β-cristobalite SiO2 in #122, at 4 GPa / LDA (remark: doubtful) / hole mass (harmonic mean over directions): 5.527 m_e
Na4IBr3 in #221 / TPSS / hole mass (harmonic mean over directions): 0.986 m_e / energy of mixing from NaI and NaBr in the Fm-3m structure: 19.61 meV/atom
half-Heusler HfNiSi / LDA / hole mass (harmonic mean over directions): 0.738 m_e
cubic K3Bi in Fm-3m, at 1.5 GPa / PBEsol (remark: doubtful) / hole mass (harmonic mean over directions): 0.268 m_e
Ga2S3 in #167 / PBEsol / hole mass (harmonic mean over directions): 0.552 m_e / shear modulus (Hill average): 31.47 GPa / Young's modulus (Hill average): 84.97 GPa / elastic constant C11: 154.6 GPa / elastic constant C12: 84.03 GPa
B2SbP in #115 / LDA / hole mass (harmonic mean over directions): 0.251 m_e / energy of mixing from BP and BSb in the F-43m structure: 132.2 meV/atom
cadmoselite (CdSe), at 2 GPa / PBE / hole mass (harmonic mean over directions): 0.182 m_e [experiment: CdSe (P63mc) at ambient pressure: hole mass 0.6 m_e]
LiNbO2 in P63/mmc, at 16 GPa / optB86b-vdW / hole mass (harmonic mean over directions): 0.597 m_e
Cs2GeCl6 in #225 / PBEsol (remark: doubtful) / hole mass (harmonic mean over directions): 1.889 m_e
BeCdSSe in #156 / PBEsol / hole mass (harmonic mean over directions): 0.352 m_e / shear modulus (Hill average): 25.32 GPa / Young's modulus (Hill average): 66.97 GPa / elastic constant C11: 83.99 GPa / elastic constant C12: 43.65 GPa
AlBNP in #156, +1% uniaxial strain along [11-20], other dimensions held / LDA / hole mass (harmonic mean over directions): 0.401 m_e / energy relative to the unstrained cell: 1.319 meV/atom / uniaxial stress, positive in tension: 3.700 GPa
GeSi3 in #156, +0.8% biaxial strain in the (0001) plane / AM05 / hole mass (harmonic mean over directions): 0.195 m_e / energy relative to the unstrained cell: 1.732 meV/atom / mean in-plane stress, positive in tension: 1.659 GPa